DFT-PBEsol run on CaPbGeO₄ (No. 43) finished: mean atomic volume = 14.8 Å³/atom
DFT-r2SCAN run on Rb₂SrSn₂S₄ (No. 12) finished: electron effective mass m* = 0.42 m0
PBEsol+SOC run on potassium trichloronickelate(II) (KNiCl₃) (No. 12) finished: maximum site-projected spin moment = 1.382 Bohr magnetons, largest orbital moment magnitude on any atom = 0.122 Bohr magnetons
DFT-PBEsol run on VSi₂O₆ (No. 15) finished: mean atomic volume = 11.4 Å³/atom
HISS run on HfZr2N3 (P-6m2) finished: density of states within about 0.4 eV of the Fermi energy = 0.179 states/eV per atom
DFT-r2SCAN run on Rb₂K₂AuBr₂Cl (No. 10) finished: electron effective mass m* = 0.70 m0
DFT-HSE06 run on MgYRh(001) surface (No. 62), slab thickness = 12.7 Å finished: E_vac − EF = 3.07 eV
DFT-HSE06 run on Cd2Zn3SSe4 (C2), (100) surface, 13.7 Å film finished: E_vac − E_CBM = 4.29 eV